First-principles data

HI adsorbed on Ir(111) precovered with 7.8 CO per nm², 1.03 nm² cell | r²SCAN+rVV10//rev-vdW-DF2 (remark: the same calculation in rev-vdW-DF2 missed its lab check on clean surfaces; the layer rearranges into a higher form than its reference, and a lower one may exist; an adsorbed state may be short-lived) | adsorption energy, with more negative values meaning stronger binding -0.50 eV | weakening of adsorption relative to the clean surface (positive if weaker) 0.36 eV
abstraction reaction Si(OCH₃)₄ + CH₃ → Si(OCH₂)(OCH₃)₃ + CH₄ in the gas phase | ωB97M-V//ωB97X-D3(BJ) | H(products) − H(reactants) at 298 K -34.6 kJ mol⁻¹ | reaction free energy ΔG at 100 °C and 1 bar -37.3 kJ mol⁻¹ | reaction free energy ΔG at 200 °C and 1 bar -38.2 kJ mol⁻¹ | reaction free energy ΔG at 300 °C and 1 bar -39.2 kJ mol⁻¹ | reaction free energy ΔG at 400 °C and 1 bar -40.1 kJ mol⁻¹
near-interface Ge dangling bond with two Si and one Ge back-bonds at SiO₂ on strain-relaxed Si₀.₇₅Ge₀.₂₅(001), 0.9 Å into the Si0.75Ge0.25 from interface 1, total charge 0, reaction: Ge• + HCl → Ge-Cl + H | LC-ωPBE (remark: one path at one site in one model; the released atom ends up bonded, not free; an end point may not be fully relaxed; more than one step, with one saddle converged; not checked against measurements) | energy at the top of the minimum-energy path relative to the unreacted neutral dangling bond and isolated HCl 1.56 eV
CH₃CH₂OH* → CH₃CHOH* + H* on Ru(0001) already carrying 5.9 × 10¹⁴ Cl adatoms/cm², 1.02 nm² cell | harmonic transition-state theory on r²SCAN+rVV10//rev-vdW-DF2 (remark: the same calculation in rev-vdW-DF2 missed its lab check on clean surfaces' barriers) | log10 of the forward rate coefficient in s⁻¹ at 200 °C 3.4 | log10 of the forward rate coefficient in s⁻¹ at 300 °C 4.8 | log10 of the forward rate coefficient in s⁻¹ at 400 °C 5.9 | log10 of the reverse reaction rate per site in s⁻¹ at unit coverages and 300 °C 7.6
pristine monoclinic ZrO₂(1̄11), surface O atom (bonded to H and 2 Zr; 0.1 Å above the adsorbate-free surface's top heavy atom) beside reacted EtCOOH (split into C3H5O2 (on Zr) and H (on O)), coverage 0.75 per nm² | PBEsol ΔSCF on r²SCAN+rVV10 geometries (remark: its lab check passed, but had no case like this; other products may be lower) | O 1s BE (vs. E_vac of the adsorbate-free surface, one-point calibration to experiment) 536.90 eV | O 1s binding energy shift relative to the substrate peak 1.56 eV
amorphous indium gallium zinc oxide with an atomic ratio of In:Ga:Zn = 2:3:1, Zn atom (bonded to 4 O; 3.91 Å from the defect) at an O vacancy (charge +2; the missing O was bonded to 2 Ga and 1 Zn; nearest metals Ga at 1.7 Å, Ga at 2.3 Å, Zn at 2.5 Å, Ga at 3.4 Å and Zn at 3.7 Å) | r2SCAN meta-GGA (remark: such values missed their lab check; a learned potential made the glass; includes a lasting rearrangement of the glass) | electric quadrupole interaction constant C_Q(⁶⁷Zn) 26.5 MHz | EFG tensor asymmetry 0.86
gaseous SnCl3(OPh), name: trichloro(phenoxo)tin | binary-encounter-Bethe (BEB) theory on Hartree-Fock orbitals with an ωB97M-V threshold (remark: this method missed its lab check) | maximum total electron ionization cross section σ_max 24.7 Å²
amorphous In-Ga-Zn oxide (In:Ga:Zn = 3:1:1), O atom (bonded to 3 In and 1 Zn; 2.95 Å from the defect) at an O vacancy holding one H (charge -1; as H on metal; the missing O was bonded to 2 In, 1 Ga and 1 Zn; nearest metals Zn at 2.0 Å, Ga at 2.1 Å, In at 2.3 Å, In at 2.5 Å and In at 3.2 Å) | r2SCAN meta-GGA (remark: not checked against measurements; a learned potential made the glass; it may ionize in a larger cell; metals trap two of the electrons, and in HSE06 such forms are almost never as stable as charge +1; without the cell's charged background, about 0.2 eV higher per unit of positive charge; with the core hole its sign may differ) | O 1s binding energy shift in the initial-state approximation, relative to the O mean in the pristine film -0.18 eV | change in the atom's initial-state O 1s binding energy on introducing the defect -0.14 eV
Si(111), with one OH on each top Si atom, reaction O-H* + Ti(NMe2)4 → O-Ti(NMe2)3* + HNMe2 (first ligand exchange), 1.15 nm² cell | HSE06-D3(BJ)//r²SCAN+rVV10 with a ωB97M-V cluster correction (remark: r2SCAN+rVV10 missed its lab check on barriers; the saddle may be that of another motion) | activation energy from an intermediate 0.07 eV | energy of the transition state with respect to the infinitely separated reactants -0.72 eV | reverse activation barrier Ea,r with respect to the adsorbed products 1.07 eV | overall energy barrier including desorption (largest rise from any state to a subsequent one) 0.46 eV
hydroxylated monoclinic HfO2(-111), with 2.3 terminal OH and 2.3 bridging OH per nm², after 3.1 exchanges per nm² of OH for Cl, one impact of a neutral 25 eV Ar atom, incident along the normal, aimed at a point 0.1 Å from the highest Hf atom, on a line that passes 1.87 Å from O at the top and 0.10 Å from Hf 1.0 Å below the top, slab at 0 K, depths below the host's highest atom, negative above it | r²SCAN molecular dynamics (remark: the total energy wasn't well conserved; one trajectory, not a mean) | rise in potential energy 36.8 fs into the simulation 12.01 eV | rise in potential energy 47 fs into the simulation 3.03 eV | rise in potential energy 56 fs into the simulation 3.94 eV | rise in potential energy 65 fs into the simulation 5.07 eV | rise in potential energy 74 fs into the simulation 5.86 eV | rise in potential energy 114.5 fs into the simulation 9.38 eV
rutile tin dioxide (P4₂/mnm, tetragonal), substitutional Cd impurity at the Sn site, charge 0, spin 1, about D2h symmetry, nucleus: O with 2 Sn at 2.04 Å and 1 Cd at 2.12 Å, 3.02 Å from the atom with the most spin, mean of 2 alike | r²SCAN on HSE06 geometries (remark: in a test radical the isotropic part was over 25% off the all-electron value) | Fermi contact hyperfine coupling a_iso of ¹⁷O -26.8 MHz | anisotropic ¹⁷O hyperfine coupling constant b (A∥ = a + 2b) -17.5 MHz
the product complex of the gas-phase ligand exchange GaF3 + Al(N(CH3)2)3 → Ga(N(CH3)2)F2 + Al(N(CH3)2)2F, singlet | r²SCAN-D4//ωB97X-D3(BJ) (remark: not checked against measurements) | enthalpy minus the summed enthalpies of the isolated reactants, all at 298 K -343.3 kJ mol⁻¹
Ge(100)-(2×1) surface made up of H–Ge–Ge–OH dimers with all OH groups on one side of the row, band of the C-C stretch of CH3 bonded to C (mixed with the N-C stretch of CH3 bonded to N; N-C stretch of CH2 bonded to C and N; the 2nd highest in wavenumber of 3 such; one mode per cell) at the reacting site after the step O-H* + Hf(NEtMe)4 → O-Hf(NEtMe)3* + HNEtMe, 1.3 nm² cell | r²SCAN+rVV10 (remark: not checked against measurements; the product may have lower forms) | surface-normal component of the infrared intensity per cell 4.2 km/mol
wurtzite Al₀.₈₆B₀.₁₄N(0001) capacitor with short-circuited Mo(111) electrodes, 8 cation planes thick, ordered alloy with zigzag chains of the rarer cation, bcc Mo strained to fit the film, abrupt single-domain model | r²SCAN+rVV10 (remark: not checked against measurements) | Pz(film center)/Pz(bulk) 99 %
PtS₂-supported PtSSe layer (Se-Pt-S bottom to top) in the registry halfway between AbC AbC and AbC BcA, sites lettered from the bottom, anions in capitals, strained to a common lattice | rev-vdW-DF2 (remark: not checked against measurements; sensitive to the choice of valence shells) | relative energy with respect to AbC AbC stacking 40.49 meV per unit cell | interlayer distance between facing atomic planes 3.059 Å
Rh(CO)₂* dissociation to Rh(CO)* and CO* on Al–Rh-terminated RhAl(110) with an adlayer of 11.9 Al atoms nm⁻², 1.01 nm² cell | harmonic transition-state theory on r²SCAN+rVV10//rev-vdW-DF2 (remark: the same calculation in rev-vdW-DF2 missed its lab check on clean surfaces' barriers; the surface itself rearranges; the barrier may be too high, as the path starts above the reactants' lowest state) | log10 of the reverse reaction rate per site in s⁻¹ at unit coverages and 300 °C 2.6